First-principles data

amorphous Si3N4, surface groups: 4.3 NH2/nm² + 4.3 NH/nm², (cyclopentadienyl)tris(dimethylamido)hafnium adsorbed on a full inhibitor layer of 1,2,4-triazole (bound by triazole + NH2* → C2H2N3* + NH3; 3.4 per nm²), less one molecule per cell,, 1.16 nm² cell, gas at 10 Pa
functional: transition-state theory on rev-vdW-DF2//r2SCAN+rVV10
remark: not checked against measurements; one patch of a glass that a learned potential made; the slab has a lower form; with estimated vibrations
log10 of the equilibrium site occupancy (fraction of sites) by the intact molecule at 250 °C, neglecting reactions: -5.9

amorphous SiO2 with 4.1 OH per nm², MoO2Cl2 adsorbed on a full inhibitor layer of butanoic acid (bound by nPrCOOH + OH* → C4H7O2* + H2O; 3.4 per nm²), less one molecule per cell,, 1.45 nm² cell, gas at 10 Pa
functional: transition-state theory on HSE06-D3(BJ)//r2SCAN+rVV10
remark: not checked against measurements; one patch of a glass that a learned potential made; the slab has a lower form; with estimated vibrations
log10 of the equilibrium site occupancy (fraction of sites) by the intact molecule at 400 °C, neglecting reactions: -8.0